When Mg substituting for Pt in L12 Fe3Pt [Pm-3m] (1 in 8) is calculated with r²SCAN, the a is 3.744 Å, the average distance from the dopant site to its 12 nearest neighbors is 2.655 Å and the volume change per atom is 0.075 %.